First-principles data

* AgCrZrS4 (P2/m): r2SCAN rms displacement u_rms of Zr along [100] at T = 298 K 0.100 Å, root-mean-square displacement of zirconium atoms along b at 298 K 0.085 Å, root-mean-square displacement of zirconium along the c axis at 298 K 0.113 Å, rms displacement u_rms of S along [100] at T = 298 K 0.092 Å, root-mean-square displacement of sulfur atoms along b at 298 K 0.088 Å, root-mean-square displacement of sulfur along the c axis at 298 K 0.095 Å